First-principles data

amorphous HfO₂ film surface with an areal OH density of 6.7/nm², reaction O-H* + Hf(NMe2)4 → O-Hf(NMe2)3* + HNMe2 (Hf(NMe2)4 = tetrakis(dimethylamido)hafnium) at a full inhibitor layer of benzotriazole (bound by benzotriazole + OH* → C6H4N3* + H2O; 4.2 per nm²), 1.19 nm² surface unit cell, gas-phase pressure of 10 Pa; transition-state theory on rev-vdW-DF2//r2SCAN+rVV10 (remark: not checked against measurements; a higher saddle may lie on the way; a surface atom is drawn up, over an unknown barrier; an unconfirmed saddle; one patch of a glass that a learned potential made; with estimated vibrations); log10 of the forward rate constant from the adsorbed state (s⁻¹) at 250 °C -21.2
clean tungsten (110) surface, reaction SiH2I2 → SiH2I* + I* at a full inhibitor layer of butanethiol (bound by BuSH → C4H9S* + ½ H2; 6.1 per nm²), less one molecule per cell,, 1.48 nm² supercell; optB88-vdW//r2SCAN+rVV10 (remark: not checked against measurements; the inhibitors move aside, over an unknown barrier; the reference layer relaxed to a lower form; the top may be a constrained point on the way into the layer); transition-state energy referenced to the reactants at infinite separation -0.36 eV